First-principles data

* orthorhombic ZnSnAsP (space group I2_12_12_1), +3.6% axial strain along [100] at fixed cross-section: r2SCAN calculated Eg (direct) 0.516 eV
* tetragonal MgAg2ZrSe4 (space group I-4), biaxially strained by +2.4% in the (001) plane: AM05 calculated Eg (direct) 1.997 eV
* monoclinic IrAuS4 (space group P2/m), biaxially strained by +1.5% in the (001) plane: ωB97X calculated Eg (direct) 6.095 eV
* cubic SnGe5N8 (space group F-43m): HSE06 calculated Eg (direct) 3.264 eV, hole effective mass mh* harmonically averaged over directions 0.870 mₑ, Hill shear modulus 153.1 GPa, Hill-averaged Young's modulus 379.8 GPa, c11 365.7 GPa, c12 183.0 GPa